DFT results

When N on O's site next to a vacancy of In in bixbyite In2O3 in Ia-3 (charge +1, spin 1/2, on the In site with 6 O at a mean 2.19 Å, about C1 symmetry, nucleus: In with 6 O at 2.14 to 2.25 Å, 3.0 Å from the atom with the most spin) is calculated with HSE06 hybrid DFT (remark: this charge is never the stable one; rough, as it's sensitive to the k-mesh; the isotropic part lacks core polarization), the smallest-magnitude principal value of the ¹¹⁵In hyperfine tensor is 145 MHz, the indium-115 hyperfine tensor eigenvalue with the second-largest absolute value is 145 MHz and the ¹¹⁵In hyperfine A-tensor eigenvalue with the largest absolute value is 163 MHz.